Computed values

compound	symmetry	system	experimental value	functional	remark	result
tetragonal strontium ruthenium tin oxide (Sr₂RuSnO₆)	I4/m	-	-	PBE	-	density of states within about 0.2 eV of the Fermi level 0.499 states/eV per atom; spin polarisation near the Fermi level -99.96 %; largest spin moment on one atom 1.059 μB
orthorhombic In₄PSb₃	Amm2	-	-	PBE	-	formation energy -0.11 eV per atom
tetragonal sodium bismuth titanium oxide (NaBiTi₂O₆)	P4mm	(001) biaxial strain, ε = +0.5%	-	PW91	-	volume 12.8 Å³ per atom
Pr3Ni2Au6Ge3	Pnnm	-	-	PBE	-	lattice constant a 9.060 Å; lattice constant b 13.69 Å; lattice constant c 4.526 Å
tetragonal hafnium titanium oxide (HfTi₃O₈)	P4̄m2	under +6.75% shear between [110] and [001]	-	HSE06	doubtful: the cells may differ in a second way, such as a distortion that only some of them made, so their differences needn't come from the stated change	calculated smallest direct gap 3.783 eV
tetragonal barium hafnium niobium oxide (Ba₃HfNb₂O₉)	P4/mmm	-	-	SCAN	doubtful: it includes the strain energy of another functional's geometry	formation energy -3.32 eV per atom
tetragonal lead copper oxide (PbCuO₂)	P4/mmm	-	-	PBEsol	-	elastic constant C13 77.86 GPa; elastic constant C33 135.2 GPa; elastic constant C44 37.67 GPa; Poisson's ratio (Hill average) 0.325; longitudinal speed of sound in a polycrystal 4.510 km/s; transverse speed of sound in a polycrystal 2.298 km/s
InGa4AlN6	Cm	-	-	GFN1-xTB (tight binding)	without LO-TO splitting	highest zone-center phonon frequency 504 cm⁻¹
monoclinic RbNaH₂O₂	Pm	ε_[001] = -2%, uniaxial	-	PBEsol	-	energy relative to the unstrained cell 0.829 meV/atom; uniaxial stress, positive in tension -0.645 GPa
tetragonal cesium potassium zinc selenide (CsKZnSe₂)	P4̄m2	-	-	PBEsol	-	bulk modulus 28 GPa
monoclinic MnPS₃	C2/m	-	-	r²SCAN	-	mean electron effective mass 1.05 electron masses
hexagonal cadmium sulfide (CdS)	P6₃mc	-	CdS (greenockite, P63mc): formation enthalpy -149.6 kJ/mol	PBE	-	formation energy -0.66 eV per atom